Calculated properties

Within DFT (LDA), Te-site Br (Br(Te)) (site 2 of 7) in Ge2 Sb4 Se1 Te7 (Pm) (1 in every 14 substituted) (remark: doubtful: it includes the strain energy of another functional's geometry) is found to have an energy of substitution of -0.36 eV. Si-site Ge (Ge(Si)) in Co3 Si1 (Fm-3m) (1 in every 8 substituted) was studied in DFT (LDA) (remark: doubtful: it includes the strain energy of another functional's geometry), where its energy of substitution equals 0.87 eV. Within r2SCAN+rVV10, Ag-site Zn (Zn(Ag)) (next to 12 Ag) in Ag3 Cu2 (P4/mmm) (1 in every 24 substituted) (remark: doubtful) is found to have an energy of substitution of -0.11 eV. Within DFT-r2SCAN, F-site O (O(F)) in F6 Ge1 Tl2 (Fm-3m) (1 in every 24 substituted) is found to have an energy of substitution of 3.82 eV. Cl substituting for O (next to 1 Ge and 1 Si) in GeSiN2O (Pc) (1 in 8) was studied in DFT-PBEsol (remark: doubtful: two programs disagree under PBEsol), where its energy of substitution equals 4.45 eV. Within MACE-MPA-0 (machine-learned potential), K substituting for Zr in orthorhombic CaZrO3 (Pnma) (1 in 8) is found to have an energy of substitution of 10.71 eV. Within DFT-r2SCAN, W substituting for Cu in TiCu2Al (Fm-3m) (1 in 16) is found to have an energy of substitution of 1.10 eV. Re-site Ta (Ta(Re)) in Nb2 Re1 Se8 W1 (Pmm2) (1 in every 4 substituted) was studied in HSE06+D3(BJ), where its energy of substitution equals -3.66 eV.